First-principles data

Dion–Jacobson layered perovskite rubidium calcium niobate; r²SCAN (remark: or more); electron effective mass in the heaviest direction 50 m_e; hole effective mass in the heaviest direction 50 m_e
K₃Ta₃O₆(BO₃)₂ [#189]; HSE06, on the structure from r2SCAN, of the electrons alone, at long wavelengths; HSE06 birefringence 0.045; n (HSE06) 1.908